{"formula": "orthorhombic InAlPAs", "sg": "Pmm2, #25", "case": "-0.75% axial strain in the [001] direction", "xc": "r2SCAN+D3(BJ)", "volume per atom [Å³ per atom]": 23.8}